## InSbTe3 (R3m, no. 160), hole-type charge carriers
HSE06 with spin–orbit coupling results
thermoelectric power at 600 K and a carrier density of 1e+18 cm⁻³: -82 uV/K
thermoelectric power at 600 K and a carrier density of 1e+19 cm⁻³: 21 uV/K
thermoelectric power at 600 K and a carrier density of 1e+20 cm⁻³: 121 uV/K
thermoelectric power at 600 K and a carrier density of 1e+21 cm⁻³: 68 uV/K

## β-SrNH, hole-type charge carriers
HSE06 with spin–orbit coupling results
thermoelectric power at 600 K and a carrier density of 1e+18 cm⁻³: 661 uV/K
thermoelectric power at 600 K and a carrier density of 1e+19 cm⁻³: 464 uV/K
thermoelectric power at 600 K and a carrier density of 1e+20 cm⁻³: 278 uV/K
thermoelectric power at 600 K and a carrier density of 1e+21 cm⁻³: 135 uV/K

## ordered AgCd0.5Zn1.5GaS4 (P1, no. 1), electron carriers
HSE06 with spin–orbit coupling results
thermoelectric power at 600 K and a carrier density of 1e+18 cm⁻³: -376 uV/K
thermoelectric power at 600 K and a carrier density of 1e+19 cm⁻³: -189 uV/K
thermoelectric power at 600 K and a carrier density of 1e+20 cm⁻³: -60 uV/K

## Ca6Ge2NF (Fm-3m), electrons
r2SCAN with spin–orbit coupling results
remark: The undoped crystal's own electrons and holes change the coefficient by 10 μV/K or more up to 10¹⁸ per cm³ at 600 K and up to 10¹⁹ at 900 K, and the second set's often at heavier doping and lower temperature too. Those values hang on the gap, and on giving electrons and holes the same relaxation time. r2SCAN usually makes a gap too narrow. HSE06 gives these bands a gap of 0.66 eV
thermoelectric power at 600 K and a carrier density of 1e+18 cm⁻³: -335 uV/K
thermoelectric power at 600 K and a carrier density of 1e+19 cm⁻³: -269 uV/K
thermoelectric power at 600 K and a carrier density of 1e+20 cm⁻³: -116 uV/K
thermoelectric power at 600 K and a carrier density of 1e+21 cm⁻³: -40 uV/K

## TbH2Br (R-3m), electrons
HSE results
thermoelectric power at 600 K and a carrier density of 1e+18 cm⁻³: -736 uV/K
thermoelectric power at 600 K and a carrier density of 1e+19 cm⁻³: -538 uV/K
thermoelectric power at 600 K and a carrier density of 1e+20 cm⁻³: -343 uV/K
thermoelectric power at 600 K and a carrier density of 1e+21 cm⁻³: -164 uV/K

## SrBi2O4 (C2/m, no. 12), electron carriers
r2SCAN with spin–orbit coupling results
thermoelectric power at 600 K and a carrier density of 1e+18 cm⁻³: -607 uV/K
thermoelectric power at 600 K and a carrier density of 1e+19 cm⁻³: -409 uV/K
thermoelectric power at 600 K and a carrier density of 1e+20 cm⁻³: -214 uV/K
thermoelectric power at 600 K and a carrier density of 1e+21 cm⁻³: -61 uV/K

## Ba2ZnUO6 (Fm-3m), electrons
HSE06 with spin–orbit coupling results
remark: The electrons are so heavy that they may hop rather than move in bands, which the calculation assumes
thermoelectric power at 600 K and a carrier density of 1e+18 cm⁻³: -818 uV/K
thermoelectric power at 600 K and a carrier density of 1e+19 cm⁻³: -619 uV/K
thermoelectric power at 600 K and a carrier density of 1e+20 cm⁻³: -420 uV/K
thermoelectric power at 600 K and a carrier density of 1e+21 cm⁻³: -216 uV/K

## AlVO4 (P-1, no. 2), hole-type charge carriers
HSE06 with spin–orbit coupling results
remark: The holes are so heavy that they may hop rather than move in bands, which the calculation assumes
thermoelectric power at 600 K and a carrier density of 1e+18 cm⁻³: 750 uV/K
thermoelectric power at 600 K and a carrier density of 1e+19 cm⁻³: 552 uV/K
thermoelectric power at 600 K and a carrier density of 1e+20 cm⁻³: 354 uV/K
thermoelectric power at 600 K and a carrier density of 1e+21 cm⁻³: 155 uV/K

## La3AsS6 (Cmc2_1, no. 36), hole-type charge carriers
HSE06 with spin–orbit coupling results
thermoelectric power at 600 K and a carrier density of 1e+18 cm⁻³: 685 uV/K
thermoelectric power at 600 K and a carrier density of 1e+19 cm⁻³: 486 uV/K
thermoelectric power at 600 K and a carrier density of 1e+20 cm⁻³: 289 uV/K
thermoelectric power at 600 K and a carrier density of 1e+21 cm⁻³: 99 uV/K

## orthorhombic PbCl2, hole-type charge carriers
r2SCAN with spin–orbit coupling results
thermoelectric power at 600 K and a carrier density of 1e+18 cm⁻³: 796 uV/K
thermoelectric power at 600 K and a carrier density of 1e+19 cm⁻³: 597 uV/K
thermoelectric power at 600 K and a carrier density of 1e+20 cm⁻³: 400 uV/K
thermoelectric power at 600 K and a carrier density of 1e+21 cm⁻³: 212 uV/K

## La2SiO5 (C2/c, no. 15), electron carriers
HSE06 with spin–orbit coupling results
thermoelectric power at 600 K and a carrier density of 1e+18 cm⁻³: -540 uV/K
thermoelectric power at 600 K and a carrier density of 1e+19 cm⁻³: -343 uV/K
thermoelectric power at 600 K and a carrier density of 1e+20 cm⁻³: -159 uV/K
thermoelectric power at 600 K and a carrier density of 1e+21 cm⁻³: -5 uV/K

## BaMgGe (P4/nmm, no. 129), electron carriers
r2SCAN with spin–orbit coupling results
remark: The undoped crystal's own electrons and holes change the coefficient by 10 μV/K or more up to 10²⁰ per cm³ at 300 K, up to 10²⁰ at 600 K and up to 10²⁰ at 900 K, and the second set's often at heavier doping and lower temperature too. Those values, of which some even have their sign reversed, hang on the overlap, and on giving electrons and holes the same relaxation time. r2SCAN can close a real gap. HSE06 gives these bands no gap
thermoelectric power at 600 K and a carrier density of 1e+18 cm⁻³: 24 uV/K
thermoelectric power at 600 K and a carrier density of 1e+19 cm⁻³: 23 uV/K
thermoelectric power at 600 K and a carrier density of 1e+20 cm⁻³: 16 uV/K
thermoelectric power at 600 K and a carrier density of 1e+21 cm⁻³: -39 uV/K

## Sr8P5F (I-4, no. 82), electron carriers
r2SCAN with spin–orbit coupling results
thermoelectric power at 600 K and a carrier density of 1e+18 cm⁻³: -488 uV/K
thermoelectric power at 600 K and a carrier density of 1e+19 cm⁻³: -294 uV/K
thermoelectric power at 600 K and a carrier density of 1e+20 cm⁻³: -130 uV/K
thermoelectric power at 600 K and a carrier density of 1e+21 cm⁻³: -35 uV/K

## C2H6KN4O4P (Fdd2, no. 43), hole-type charge carriers
HSE06 with spin–orbit coupling results
remark: The holes are so heavy that they may hop rather than move in bands, which the calculation assumes
thermoelectric power at 600 K and a carrier density of 1e+18 cm⁻³: 809 uV/K
thermoelectric power at 600 K and a carrier density of 1e+19 cm⁻³: 611 uV/K
thermoelectric power at 600 K and a carrier density of 1e+20 cm⁻³: 412 uV/K
thermoelectric power at 600 K and a carrier density of 1e+21 cm⁻³: 209 uV/K

## MoCoB (Pnma, no. 62), electron carriers
HSE06 with spin–orbit coupling results
thermoelectric power at 600 K and a carrier density of 1e+18 cm⁻³: 5 uV/K
thermoelectric power at 600 K and a carrier density of 1e+19 cm⁻³: 5 uV/K
thermoelectric power at 600 K and a carrier density of 1e+20 cm⁻³: 4 uV/K
thermoelectric power at 600 K and a carrier density of 1e+21 cm⁻³: -7 uV/K

## Ba6Te2Se3S (C2/m), electrons
HSE06 with spin–orbit coupling results
thermoelectric power at 600 K and a carrier density of 1e+18 cm⁻³: -582 uV/K
thermoelectric power at 600 K and a carrier density of 1e+19 cm⁻³: -385 uV/K
thermoelectric power at 600 K and a carrier density of 1e+20 cm⁻³: -196 uV/K
thermoelectric power at 600 K and a carrier density of 1e+21 cm⁻³: -58 uV/K

## Bi4V2O11 (Cm, no. 8), hole-type charge carriers
HSE06 with spin–orbit coupling results
thermoelectric power at 600 K and a carrier density of 1e+18 cm⁻³: 737 uV/K
thermoelectric power at 600 K and a carrier density of 1e+19 cm⁻³: 539 uV/K
thermoelectric power at 600 K and a carrier density of 1e+20 cm⁻³: 342 uV/K
thermoelectric power at 600 K and a carrier density of 1e+21 cm⁻³: 154 uV/K

## ScP3O9 (Cc, no. 9), electron carriers
HSE06 with spin–orbit coupling results
remark: The electrons are so heavy that they may hop rather than move in bands, which the calculation assumes
thermoelectric power at 600 K and a carrier density of 1e+18 cm⁻³: -769 uV/K
thermoelectric power at 600 K and a carrier density of 1e+19 cm⁻³: -570 uV/K
thermoelectric power at 600 K and a carrier density of 1e+20 cm⁻³: -372 uV/K
thermoelectric power at 600 K and a carrier density of 1e+21 cm⁻³: -177 uV/K

## CaHAsO4·2H2O (Cc), electrons
r2SCAN with spin–orbit coupling results
thermoelectric power at 600 K and a carrier density of 1e+18 cm⁻³: -502 uV/K
thermoelectric power at 600 K and a carrier density of 1e+19 cm⁻³: -307 uV/K
thermoelectric power at 600 K and a carrier density of 1e+20 cm⁻³: -131 uV/K

## BaSrGe (Pnma), electrons
HSE06 with spin–orbit coupling results
thermoelectric power at 600 K and a carrier density of 1e+18 cm⁻³: -280 uV/K
thermoelectric power at 600 K and a carrier density of 1e+19 cm⁻³: -219 uV/K
thermoelectric power at 600 K and a carrier density of 1e+20 cm⁻³: -87 uV/K

## BiSb7Te12 (C2/m, no. 12), hole-type charge carriers
HSE results
thermoelectric power at 600 K and a carrier density of 1e+18 cm⁻³: 455 uV/K
thermoelectric power at 600 K and a carrier density of 1e+19 cm⁻³: 303 uV/K
thermoelectric power at 600 K and a carrier density of 1e+20 cm⁻³: 177 uV/K
thermoelectric power at 600 K and a carrier density of 1e+21 cm⁻³: 57 uV/K

## elpasolite Rb2NaYF6 (Fm-3m), holes
r2SCAN with spin–orbit coupling results
remark: The holes are so heavy that they may hop rather than move in bands, which the calculation assumes
thermoelectric power at 600 K and a carrier density of 1e+18 cm⁻³: 878 uV/K
thermoelectric power at 600 K and a carrier density of 1e+19 cm⁻³: 680 uV/K
thermoelectric power at 600 K and a carrier density of 1e+20 cm⁻³: 482 uV/K
thermoelectric power at 600 K and a carrier density of 1e+21 cm⁻³: 282 uV/K

## In2Te3 (I41md), electrons
r2SCAN with spin–orbit coupling results
thermoelectric power at 600 K and a carrier density of 1e+18 cm⁻³: -610 uV/K
thermoelectric power at 600 K and a carrier density of 1e+19 cm⁻³: -413 uV/K
thermoelectric power at 600 K and a carrier density of 1e+20 cm⁻³: -224 uV/K
thermoelectric power at 600 K and a carrier density of 1e+21 cm⁻³: -72 uV/K

## cubic double perovskite Sr2ZnWO6, electron carriers
HSE06 with spin–orbit coupling results
thermoelectric power at 600 K and a carrier density of 1e+18 cm⁻³: -799 uV/K
thermoelectric power at 600 K and a carrier density of 1e+19 cm⁻³: -601 uV/K
thermoelectric power at 600 K and a carrier density of 1e+20 cm⁻³: -403 uV/K
thermoelectric power at 600 K and a carrier density of 1e+21 cm⁻³: -208 uV/K